First-principles data

Task: estimate the DFT-r2SCAN result for Mo4N2H (P-3m1, No. 164) (spin-orbit: if heavy).
Answer: logarithmic average phonon frequency ω_log in r2SCAN, including any spin-orbit correction 25.2 meV, London penetration depth λL in the clean limit 61 nm, ξ0 (clean limit, r2SCAN + any SOC correction) 1073 nm and λ⟨ω²⟩ (r2SCAN, with any SOC correction) 455 meV²

Q: What does DFT-PBEsol give for ThRuAsO (P4/nmm)?
A: The electron-phonon-coupling-weighted log-average phonon energy is 15.1 meV, the London penetration depth λL in the clean limit is 117 nm, the clean-limit coherence length is 16 nm, the relative width of the superconducting gap distribution on the Fermi surface is 22 % and the twice the first moment of the Eliashberg function α²F(ω) is 432 meV².